Within HSE06 hybrid DFT, Al3CuRh (P3m1) is found to have a calculated bandgap of 0.00 eV.
The (100) facet of Al2GaTi3 (C2/m) (12.6-Å-thick slab) was studied in r2SCAN meta-GGA, where its WF equals 3.99 eV.
Within TM, wolframite-type magnesium molybdate is found to have an electron band mass of 1.75 mₑ.
Within DD-RSH-CAM, substitutional In on the Zr site (InZr) in ferroelectric orthorhombic zirconia (1 of 8 replaced) is found to have a total spin moment per cell of 1 μ_B.
Within PET-OMat-S (machine-learned potential), substitutional Al on the Ga site (AlGa) (5-fold site) in Ga6Pu (P4/nbm) (1 of 24 replaced) (remark: not the ground state) is found to have a ΔE_sub of 0.14 eV.
Within DFT (PBEsol), a slab model of the (001) surface of In5Ir2 (thickness ~11 Å, La replacing the outermost In atoms) is found to have a WF of 4.11 eV.
Within r2SCAN meta-GGA, the (110) facet of AlMnPtTi (F-43m) (8.5-Å-thick slab) is found to have an ionization potential (IP) of 4.67 eV.
Within HISS, the (100) facet of Ag2FeLa5 (Pbam) (9.1-Å-thick slab) is found to have a calculated bandgap of 0.00 eV.
Within DFT-LDA, Cd substituting for Ga in GaAl5Sb6 (R3) (1 in 4) (remark: doubtful) is found to have a ΔE_sub of 0.70 eV.
Within HISS, the (100) surface of SrAg4Ge2 (Cmmm) (8.8 Å film) (remark: doubtful: it includes the strain energy of another functional's geometry) is found to have a surface energy σ of 0.94 J m⁻².
Within HSE06 hybrid DFT, InN7Sc5Y (Cm) is found to have a calculated widest band gap in the vicinity of the Fermi level of 1.586 eV and a calculated electronic gap between occupied and empty levels of 1.586 eV.
Substitutional Be on the B site (BeB) in BK2LiO3 (C2) (1 of 4 replaced) was studied in r2SCAN meta-GGA, where its lattice parameter a equals 8.770 Å, its unit cell dimension b equals 6.138 Å, its c lattice constant equals 7.290 Å, its average bond length at the dopant site (3 nearest neighbors) equals 1.524 Å and its relative change in mean atomic volume equals 1.469 %.
Within MS0, HfMgO6Y2 (P21/c) (remark: doubtful: it includes the strain energy of another functional's geometry) is found to have a formation enthalpy of -3.62 eV atom⁻¹.
The (111) surface of Co6BSn2 (Fm-3m) (8.6 Å film) was studied in r2SCAN+rVV10 (remark: doubtful: it includes the strain energy of another functional's geometry), where its surface energy σ equals 1.65 J m⁻².
Within DFT (PBEsol), a slab model of the (10-10) surface of PtSi2Y3Zn3 (~12 Å thick, indexed on the ordered crystal's axes) is found to have a lattice parameter a of 4.219 Å, a unit cell dimension b of 6.773 Å, an avg. NN distance r_NN of 2.665 Å and a height difference Δz between the highest and lowest atoms of 10.61 Å.
Within r2SCAN+rVV10, Ge substituting for Sb in Ba2ScSbO6 (Fm-3m) (1 in 4) (remark: doubtful) is found to have a total spin moment per cell of 0.937 μ_B.
CaNbRu3Ta (I4/mmm) was studied in r2SCAN meta-GGA, where its transverse elastic wave velocity in the polycrystal equals 2.834 km/s and its θ_D from the mean sound velocity equals 363.5 K.
Within vdW-DF2, the (100) facet of CaO6SrTi2 (I-42m) (8.1-Å-thick slab) is found to have an ionization potential (IP) of 6.30 eV.
Substitutional Ga on the Al site (GaAl) (10-fold site) in Al3FeSi2 (Pbcn) (1 of 12 replaced) was studied in DFT (PBEsol), where its N(E) within ~0.4 eV of E_F equals 0.266 states/eV per atom.
Within r2SCAN+D3(BJ), a neutral Sb-on-Se antisite defect (SbSe) (site 1 of 2) in La4SbSe2Sn (P2/m) (32-atom supercell, referenced to the pure elements) (remark: doubtful: it includes the strain energy of another functional's geometry) is found to have an E_f of 1.63 eV.
The (010) facet of PdTa5 (Cmmm) (20.2-Å-thick slab) was studied in BEEF-vdW, where its WF equals 4.88 eV.
AsGa2In2Sb3 (P3m1) was studied in r2SCAN meta-GGA, where its lattice parameter a equals 4.399 Å and its c lattice constant equals 14.56 Å.
The (11-20) facet of RhRu5 (P-6m2) (8.1-Å-thick slab) was studied in r2SCAN meta-GGA, where its avg. NN distance r_NN equals 2.561 Å, its film thickness measured between the outermost atomic centers equals 6.573 Å and its minimum distance between any two atoms equals 2.539 Å.
A neutral Sr vacancy (site 3 of 3) in Sr4Bi2O (P21/m) (28-atom cell, from the pure elements) was studied in DFT (PBEsol), where its E_f equals 3.03 eV.